DFT results

extra H atom at an interstitial site near the amorphous La2O3/amorphous SiO2 interface, amorphous La2O3 layer, 1.8 Å away from interface 2, bonded to 1 oxygen when the charge is +1 and to 3 lanthanum when it is -1 by TASK (remark: one site in one model; shallow levels aren't counted; includes a wider rearrangement of the stack) => stable charge state at the a-La2O3 VBM 1 e, stable charge state at the CBM of amorphous La2O3 -1 e
an O vacancy near the interface of amorphous La2O3 on amorphous HfO2, 1.2 Å into the amorphous HfO2 from interface 2, at a site bonded to 3 Hf + 1 La by HSE06 (remark: one site in one model; shallow levels aren't counted; a lower structure may be missing) => stable charge state at the a-La2O3 VBM 2 e, stable charge state at the CBM of amorphous La2O3 0.00 e